PET-MAD-S 1.6 (machine-learned potential) predicts that Cd3BeS3Se in P4/mmm has an elastic constant C44 of 42.00 GPa, a Poisson's ratio (Hill average) of 0.293, a longitudinal speed of sound in a polycrystal of 4.907 km/s, a transverse speed of sound in a polycrystal of 2.656 km/s and an elastic Debye temperature of 328.3 K.
PET-OMAD-S (machine-learned potential) gives tetragonal Ti$_5$ZnSi$_2$ in No. 139 an elastic constant C44 of 76.12 GPa, a Poisson's ratio (Hill average) of 0.304, a longitudinal speed of sound in a polycrystal of 6.077 km/s, a transverse speed of sound in a polycrystal of 3.225 km/s and an elastic Debye temperature of 436.9 K.
rVV10 predicts that trigonal SiSb$_4$Se$_7$ in No. 164 has an elastic constant C44 of 27.25 GPa and a Poisson's ratio (Hill average) of 0.244.
r²SCAN+rVV10 gives SnIn4Se7 in P-3m1 an elastic constant C44 of 12.33 GPa and a Poisson's ratio (Hill average) of 0.298.
MACE-MPA-0 (machine-learned potential) gives rhombohedral Hf$_2$Nb$_2$Ge$_3$ in No. 166 an elastic constant C44 of 81.76 GPa, a Poisson's ratio (Hill average) of 0.361, a longitudinal speed of sound in a polycrystal of 4.184 km/s, a transverse speed of sound in a polycrystal of 1.948 km/s and an elastic Debye temperature of 242.8 K.
MACE-MPA-0 (machine-learned potential) gives rhombohedral CsTcF$_6$ in No. 166 an elastic constant C44 of 8.72 GPa, a Poisson's ratio (Hill average) of 0.241, a longitudinal speed of sound in a polycrystal of 2.858 km/s, a transverse speed of sound in a polycrystal of 1.669 km/s and an elastic Debye temperature of 201.7 K.
MACE-MPA-0 (machine-learned potential) predicts that tetragonal CoAl$_2$ in No. 139 has an elastic constant C44 of 127.1 GPa and a Poisson's ratio (Hill average) of 0.327.
PET-OMat-S (machine-learned potential) predicts that trigonal VSi$_7$C$_8$ in No. 156 has an elastic constant C44 of 104.4 GPa, a Poisson's ratio (Hill average) of 0.218, a longitudinal speed of sound in a polycrystal of 10.87 km/s, a transverse speed of sound in a polycrystal of 6.526 km/s and an elastic Debye temperature of 977.5 K.
r2SCAN predicts that tetragonal MnFe$_2$Al$_3$ in No. 123 (remark: doubtful: it relaxed to a cell whose proportions differ from the given one's by over 8%) has an elastic constant C44 of 43.65 GPa, a largest spin moment on one atom of 3.362 μB and an orbital moment of the most magnetic element of 0.022 μB.
PET-MAD-S 1.6 (machine-learned potential) gives rhombohedral LaZnPS in No. 166 an elastic constant C44 of 27.16 GPa, a Poisson's ratio (Hill average) of 0.344, a longitudinal speed of sound in a polycrystal of 3.950 km/s, a transverse speed of sound in a polycrystal of 1.925 km/s and an elastic Debye temperature of 225.0 K.
PET-OMat-S (machine-learned potential) predicts that rhombohedral Mg$_4$Pt$_2$Ag in No. 166 has an elastic constant C44 of 32.60 GPa, a Poisson's ratio (Hill average) of 0.322, a longitudinal speed of sound in a polycrystal of 4.015 km/s, a transverse speed of sound in a polycrystal of 2.058 km/s and an elastic Debye temperature of 259.4 K.
MACE-MPA-0 (machine-learned potential) predicts that hexagonal KTaO$_2$ in No. 194 has an elastic constant C44 of 61.24 GPa, a Poisson's ratio (Hill average) of 0.261, a longitudinal speed of sound in a polycrystal of 5.478 km/s, a transverse speed of sound in a polycrystal of 3.117 km/s and an elastic Debye temperature of 439.5 K.
r2SCAN gives cubic CoIr$_3$ in No. 221 an elastic constant C44 of 238.7 GPa, a Poisson's ratio (Hill average) of 0.258, a longitudinal speed of sound in a polycrystal of 5.602 km/s, a transverse speed of sound in a polycrystal of 3.200 km/s and an elastic Debye temperature of 446.0 K.
PBEsol predicts that trigonal In$_6$P$_3$AsSb$_2$ in No. 156 has an elastic constant C44 of 21.93 GPa, a Poisson's ratio (Hill average) of 0.304, a Vickers hardness (empirical estimate) of 3.678 GPa, a longitudinal speed of sound in a polycrystal of 4.045 km/s, a transverse speed of sound in a polycrystal of 2.146 km/s and an elastic Debye temperature of 233.0 K.
SevenNet-0 (machine-learned potential) gives tetragonal Ti$_2$NiSi$_2$ in No. 127 an elastic constant C44 of 91.58 GPa, a Poisson's ratio (Hill average) of 0.326, a longitudinal speed of sound in a polycrystal of 7.409 km/s, a transverse speed of sound in a polycrystal of 3.762 km/s and an elastic Debye temperature of 523.5 K.
PET-OMat-S (machine-learned potential) gives rhombohedral PdLi$_6$ in No. 166 an elastic constant C44 of 6.31 GPa, a Poisson's ratio (Hill average) of 0.372, a longitudinal speed of sound in a polycrystal of 3.865 km/s, a transverse speed of sound in a polycrystal of 1.743 km/s and an elastic Debye temperature of 230.0 K.